DFT results

According to r²SCAN, Cr on Sc's site in cubic Sc2O3 (Ia-3) (on the 8a site with 6 O neighbours at a mean 2.12 Å) has a shortest Cr–O bond length, q = +3 of 1.83 angstrom, a displacement of Cr from the lattice site in charge state +3 of 0.02 angstrom, a shortest Cr–O bond length, q = +1 of 1.91 angstrom and a displacement of Cr from the lattice site in charge state +1 of 0.00 angstrom.
At the HSE06 level, Cr on Li's site in ferroelectric LiNbO3 (R3c) shows a shortest Cr–O bond length, q = +2 of 1.98 angstrom, a displacement of Cr from the lattice site in charge state +2 of 0.22 angstrom, a shortest Cr–O bond length, q = +1 of 1.97 angstrom and a displacement of Cr from the lattice site in charge state +1 of 0.22 angstrom.